Computed values

With r2SCAN, we obtain for Ti8C3N in P63mc a CIE L* of 74, a CIE 1976 a* coordinate of 2, a b* coordinate in CIELAB colour space of 7 and a CIELAB chroma C* of 8.
Calculations on C8H24Cu5N34 in P-1 with r2SCAN+rVV10 yield a ⟨q_Bader⟩(Cu) of 1.10 e, a ⟨q_Bader⟩(C) of 0.29 e, a ⟨q_Bader⟩(N) of -0.32 e and a ⟨q_Bader⟩(H) of 0.12 e.
With r2SCAN, we obtain for Ca2Pd2Sn intermetallic in Fdd2 a maximum ρλ over the transport axes of 172 ×10⁻¹⁶ Ω m².
Calculations on Eu2(CN2)Cl2 in C2/m with r2SCAN yield a bulk modulus divided by modulus of rigidity of 2.48, a v_l of 3.92 km/s, a speed of sound (transverse waves) of 2.01 km/s, an average speed of sound of 2.25 km/s, a Debye characteristic temperature of 245 K and a minimum lattice thermal conductivity κ_min of 0.59 W/mK.
With r2SCAN+rVV10, we obtain for the yttrium tin selenide Y2SnSe in R-3m an imaginary dielectric function ε_2 (interband only) at 3 eV of 8.7 and an imaginary dielectric function ε_2 (interband only) at 5 eV of 7.5.
With r2SCAN, we obtain for CoPtCu in P4/nmm a net magnetization of 0.7 μB per atom.
Calculations on Zr5C3N2 in R-3m with r2SCAN yield an imaginary dielectric function ε_2 (interband only) at 3 eV of 6.9 and an imaginary dielectric function ε_2 (interband only) at 5 eV of 9.7.
Calculations on BaSrPtSi in R3m with r2SCAN+rVV10 yield a stiffness matrix element C11 of 53.6 GPa, a stiffness matrix element C12 of 18.6 GPa, a stiffness matrix element C13 of 6.0 GPa, a stiffness matrix element C33 of 36.0 GPa, a stiffness matrix element C44 of 2.1 GPa and a stiffness matrix element C14 of 1.1 GPa.
Calculations on MgZr4Pd5 intermetallic in P4/mmm with r2SCAN yield a ⟨q_Bader⟩(Mg) of 1.57 e, a ⟨q_Bader⟩(Zr) of 1.54 e and a ⟨q_Bader⟩(Pd) of -1.54 e.
With r2SCAN, we obtain for ScPt2 intermetallic in C2/m a minimum scandium–platinum bond distance d_min of 2.75 angstrom and a nearest-neighbour spacing d(Pt–Pt) of 2.79 angstrom.
Calculations on the cesium lead zirconium oxide Cs2PbZr3O8 in R3m with r2SCAN+SOC yield a SOC-induced valence-band spin splitting of 0.00 meV, an energy separation of the spin-split conduction bands of 0.00 meV and a spin-splitting strength α in the conduction band of 0.06 eV Å.
Calculations on Sc6C2AsSe3 in C2/m with r2SCAN yield a Fermi-level DOS projected onto Sc 3d orbitals (per eV per Sc atom) of 0.38, a Fermi-level DOS projected onto C 2p orbitals (per eV per C atom) of 0.032, a Fermi-level DOS projected onto As 4s orbitals (per eV per As atom) of 0.002, a Fermi-level DOS projected onto As 4p orbitals (per eV per As atom) of 0.055 and a Fermi-level DOS projected onto Se 4p orbitals (per eV per Se atom) of 0.037.
With r2SCAN, we obtain for HfZrAg2 in P4mm (remark: metallic, and in good metals electrons carry most of the heat) an electronic heat conductivity λ_e at room temperature by the Wiedemann–Franz–Lorenz law of 44 W/mK, a bulk modulus divided by modulus of rigidity of 2.29, a v_l of 4.32 km/s, a speed of sound (transverse waves) of 2.27 km/s, an average speed of sound of 2.54 km/s, a Debye characteristic temperature of 280 K and a minimum lattice thermal conductivity κ_min of 0.68 W/mK.
Calculations on SrCoGa6 intermetallic in P4/mmm with r2SCAN yield an E_form of -0.3 eV/atom.
Calculations on RbMoO2F3 in Imma with r2SCAN+SOC yield a r2SCAN band gap with spin-orbit coupling of 3.91 eV.
Calculations on the titanium aluminum carbide Ti6AlC4 in Cmcm with r2SCAN yield a reflectance at 450 nm of 47 %, a reflectance at 550 nm of 47 %, a reflectance at 633 nm of 48 % and a reflectance at 650 nm of 49 %.
With r2SCAN, we obtain for NiPd2Sb2 in Ibam a real part of the dielectric function at 633 nm of -6.2 and an imaginary part of the dielectric function at 633 nm of 24.
Calculations on CsBaCr3F12 in C2/c with r2SCAN+U shifted to the HSE06 gap yield a photon energy at which the direct absorption coefficient reaches 1 μm⁻¹ of 5.59 eV, a computed offset of the absorption onset above the band gap of 0.59 eV, a photon energy at which the direct absorption coefficient reaches 10 μm⁻¹ of 8.12 eV, a direct absorption coefficient at 589 nm of 0.00 per μm and an ideal solar cell efficiency for a 0.5 μm thick absorber with direct absorption only of 0.0 %.
Calculations on Mg2PdGa3 intermetallic in P63/mmc with r2SCAN yield an EFG V_zz (Mg) of 0.48 ×10²¹ V/m², a quadrupole asymmetry parameter for magnesium of 0.00, an unsigned quadrupole coupling constant (QCC) of Mg of 2.29 MHz, a position of the highest-frequency peak in the magnesium NQR spectrum of 0.686 MHz, an EFG V_zz (Pd) of -2.23 ×10²¹ V/m² and a quadrupole asymmetry parameter for palladium of 0.00.
Calculations on the samarium dysprosium bromide SmDyBr3 in C2/m with HSE06 (remark: 4f levels left out) yield a computed E_g of 1.1 eV.
With r2SCAN, we obtain for PdAgAu4 intermetallic in C2/m (remark: elastically unstable) a stiffness matrix element C11 of 222 GPa, a stiffness matrix element C12 of 107 GPa, a stiffness matrix element C13 of 119 GPa, a stiffness matrix element C22 of 224 GPa, a stiffness matrix element C23 of 96.6 GPa and a stiffness matrix element C33 of 227 GPa.
With r2SCAN+U, we obtain for the silver manganese oxide AgMn3O8 in C2/m an unscreened plasma frequency of 0.64 eV, a r.m.s. Fermi speed of 1.08 ×10⁵ m/s, a product of electrical resistivity ρ and carrier mean free path λ of 144 ×10⁻¹⁶ Ω m², a lowest plasma frequency ω_p of 0.46 eV, a maximum plasma frequency of 0.87 eV and a resistivity × MFP along the best axis of 90.5 ×10⁻¹⁶ Ω m².
Calculations on UHCl6 in P-1 with r2SCAN+rVV10 yield a minimum hydrogen–chlorine bond distance d_min of 1.56 angstrom and a minimum uranium–chlorine bond distance d_min of 2.47 angstrom.
With r2SCAN, we obtain for BaSrHg4 intermetallic in P6/mmm an electron occupation of the 5p subshell per barium atom of 6.0, an occupied Ba 5p band center relative to the Fermi level of -14.34 eV, an electron occupation of the 5d subshell per mercury atom of 10 and an occupied Hg 5d band center relative to the Fermi level of -7.59 eV.